Calculated properties

A15 Zr3Au in Pm-3n / PBEsol with spin–orbit coupling / Tc with μ* = 0.10: 4.5 K / Tc with μ* = 0.16: 2.1 K
ScAl₃ (scandium trialuminide) in P6₃/mmc / r²SCAN / Tc with μ* = 0.10: 1.0 K / Tc with μ* = 0.16: 0.14 K
Ca₂Pd₃Ge in R3̄m / r²SCAN / Tc with μ* = 0.10: 0.00 K / Tc with μ* = 0.16: 0.00 K
Ir₂ZnAl in P4/mmm / r²SCAN / Tc with μ* = 0.10: 0.00 K / Tc with μ* = 0.16: 0.00 K
La3NiPt2In3 in P-62m / PBEsol with spin–orbit coupling / Tc with μ* = 0.10: 2.7 K / Tc with μ* = 0.16: 1.1 K
Ca2Pt3Si in R-3m / r²SCAN / Tc with μ* = 0.10: 1.5 K / Tc with μ* = 0.16: 0.38 K
ZrSn₂ in Fddd / r²SCAN / Tc with μ* = 0.10: 0.00 K / Tc with μ* = 0.16: 0.00 K
Ti₄MoIr₃ in I4/mmm / PBEsol with spin–orbit coupling / Tc with μ* = 0.10: 1.0 K / Tc with μ* = 0.16: 0.20 K
TiGe in Cmcm / r²SCAN / Tc with μ* = 0.10: 0.11 K / Tc with μ* = 0.16: 0.00 K
BaPt₅ in P6/mmm / r²SCAN / Tc with μ* = 0.10: 0.00 K / Tc with μ* = 0.16: 0.00 K
La₇Ni₃ in P6₃mc / r²SCAN / Tc with μ* = 0.10: 6.6 K / Tc with μ* = 0.16: 4.7 K
L12 VRh₃ / r²SCAN / Tc with μ* = 0.10: 0.00 K / Tc with μ* = 0.16: 0.00 K
CaCu5-type LaCu₅ / r²SCAN / Tc with μ* = 0.10: 1.4 K / Tc with μ* = 0.16: 0.40 K
MgAlSi in Pnma / r²SCAN / Tc with μ* = 0.10: 0.57 K / Tc with μ* = 0.16: 0.00 K
ordered TiGe₀.₅Si₁.₅ in Pmmn / r²SCAN / Tc with μ* = 0.10: 0.00 K / Tc with μ* = 0.16: 0.00 K
Pd₁₅P₂ in R3̄ / r²SCAN / Tc with μ* = 0.10: 0.00 K / Tc with μ* = 0.16: 0.00 K